Simulation summary

| formula | system | functional | remark | segregation energy from a substitutional site in bulk NiSi2 (negative if bound) [eV] |
|---|---|---|---|---|
| W on the Ni sublattice at the Σ5 (210)[001] symmetric tilt GB of NiSi2 with the fluorite structure | on the Ni site under the strongest compression, 1 solute/1.30 nm² | DFT-r2SCAN | not checked against measurements | 0.69 |